Zr6C2O (P42/mnm)
functional: HSE
formation energy from the elements: -1.13 eV atom⁻¹

TaNiAgAl (F-43m)
functional: r²SCAN
formation energy from the elements: 0.06 eV atom⁻¹

Ni5In2Pb (I4/mmm)
functional: RPA@r²SCAN
formation energy from the elements: 0.06 eV atom⁻¹

Ga3PAsSb (P3m1)
functional: OFR2
remark: doubtful: it includes the strain energy of another functional's geometry
formation energy from the elements: -0.29 eV atom⁻¹

NaSrHfNbO6 (F-43m)
functional: r²SCAN
formation energy from the elements: -3.25 eV atom⁻¹

Al2NiCu2 (I4/mmm)
functional: GGA-PBEsol
formation energy from the elements: -0.40 eV atom⁻¹

YCdAl4 (F-43m)
functional: r²SCAN
formation energy from the elements: -0.17 eV atom⁻¹

La8Bi2Te4SeS (C2/m)
functional: BEEF-vdW
formation energy from the elements: -1.55 eV atom⁻¹